DFT results

| compound | space group | case | theory | remark | isotropic component of the aluminum-27 hyperfine interaction [MHz] | ²⁷Al anisotropic hyperfine constant b (A∥ = a + 2b) [MHz] |
|---|---|---|---|---|---|---|
| 2H-AlN | - | C_N-Hᵢ pair, charge -1, spin 1/2, about Cs symmetry, nucleus: Al with 4 N at 1.85 to 1.90 Å, 4.06 Å from the atom with the most spin, mean of 2 alike | PBEsol on HSE06 geometries | this charge is never the stable one; the isotropic part lacks core polarization | 18.6 | 1.12 |
| α-Al₂O₃ | R3̄c | As_Al defect, charge -1, spin 1/2, about C3 symmetry, nucleus: Al with 6 O at 1.85 to 1.99 Å, 4.63 Å from the atom with the most spin, mean of 3 alike | HSE06 | the isotropic part lacks core polarization | 2.98 | 0.40 |
| α-quartz SiO2 | P3221 | Al on Si's site next to As on Si's site, charge +1, spin 1/2, about C1 symmetry, nucleus: Al with 4 O at 1.68 to 1.81 Å, part of the defect, 1.81 Å from the atom with the most spin | DD-PBE0 on HSE06 geometries | HSE06, which gave the structure, may spread the hole too far; the isotropic part lacks core polarization | -25.0 | 1.20 |